(0001) surface of β-Si3N4 bearing 6.0 NH2 and 6.0 NH per square nanometer, band of the antisymmetric C-H stretch of CH3 bonded to Si (2 modes per cell) at the reacting site after the step N-H* + SiMe2(NMe2)2 → N-SiMe(NMe2)2* + CH4, simulation cell of 1.5 nm² by rev-vdW-DF2 (remark: such values missed their lab check in r2SCAN+rVV10; the product may have lower forms) -> harmonic wavenumber (intensity-weighted mean) 2996 cm-1
hydroxylated monoclinic HfO2(-111) with terminal and bridging OH densities of 2.3 and 2.3 nm⁻² respectively, band of the bend of OH bonded to Hf (one mode per cell) at the reacting site after the step (O)2HfCl2* + H2O → (O)2HfCl(OH)* + HCl (earlier: HfCl4 binds at O-H and loses Cl as HCl, then the grafted group loses Cl as HCl to another O-H), simulation cell of 1.3 nm² by r2SCAN+rVV10 (remark: such values missed their lab check in r2SCAN+rVV10; the product may have lower forms) -> harmonic wavenumber 691 cm-1, harmonic wavenumber with D in place of H 502 cm-1
NH2-functionalized (101) face of α-cristobalite SiO2 (4.9 groups/nm²), band of the skeletal bend at N bonded to two C and Hf (mixed with the skeletal bend at Hf bonded to five N; the lower in wavenumber of 2 such; one mode per cell) at the reacting site after the step N-H* + Hf(NEtMe)4 → N-Hf(NEtMe)3* + HNEtMe, simulation cell of 1.6 nm² by DFT (PBEsol) (remark: such values missed their lab check in r2SCAN+rVV10; one of several forms of this termination; the product may have lower forms; less sure, as it couples to atoms that were held) -> harmonic wavenumber 332 cm-1
c-silicon, Se on a lattice site paired with the F interstitial, charge 0, C1 but nearly Cs symmetry, local vibrational mode: the only one, mainly a stretch of Si-F by r2SCAN meta-GGA (remark: a nearby empty level may soften the modes too much) -> harmonic wavenumber 819 cm-1, harmonic wavenumber (64-site cell, one k-point) 816 cm-1, harmonic wavenumber (³⁰Si in place of ²⁸Si at a Si 1.62 Å from the defect's F) 809 cm-1
hydroxyl-terminated α-Al2O3(0001) (15.3 μ-OH/nm²), band of the O-H stretch of OH bonded to two Al and Hf (one mode per cell) at the reacting site after the step O-H* + Hf(OMe)4 → O-Hf(OMe)3* + MeOH, simulation cell of 1.4 nm² by DFT (PBEsol) (remark: such values missed their lab check in r2SCAN+rVV10; the product may have lower forms) -> harmonic wavenumber 3582 cm-1
4H-SiC (space group P63mc), B on Si's site, 4H polytype, charge -1, C3v symmetry, local vibrational mode: the 3rd highest of 3, mostly of atoms other than the defect's B, in a phonon gap by r2SCAN meta-GGA (remark: its lab check passed, but had no case like this) -> harmonic wavenumber 665 cm-1, harmonic wavenumber (¹⁰B in place of ¹¹B at the defect's B) 668 cm-1, harmonic wavenumber (¹³C in place of ¹²C at a C 1.79 Å from the defect's B) 653 cm-1